With RPBE//r2SCAN+rVV10, we obtain for the reaction AlH2* + F* + SiH4(g) → AlH3* + SiH3F(g) at a top Al atom (originally bonded to 3 O and 3 F) on fluorinated α-Al<sub>2</sub>O<sub>3</sub>(0001) with 15.3 F/nm² (1.37 nm² slab cell) (remark: not checked against measurements) a reaction energy of the ligand's uptake of 0.74 eV. Calculations on the reaction Hf(PMe3)* + PMe3(g) → Hf(PMe3)2* at a top Hf atom (originally bonded to 5 F and 1 O) on a-HfO<sub>2</sub> surface, F surface density 6.7 nm⁻² (1.19 nm² slab cell) with ωB97M-V//r2SCAN+rVV10 (remark: not checked against measurements; a state may be metastable; crowded by its periodic images; one patch of a glass that a learned potential made; the surface is metastable, as it has a lower form) yield a reaction energy of the ligand's uptake of -0.13 eV. Calculations on the reaction AlCl2* + F* + SiCl4(g) → AlCl3* + SiFCl3(g) at a top Al atom (originally bonded to 5 F) on α-AlF<sub>3</sub> (11-20) surface (1.39 nm² slab cell) with rev-vdW-DF2//r2SCAN+rVV10 (remark: not checked against measurements; a state may be metastable) yield a reaction energy of the ligand's uptake of 0.48 eV.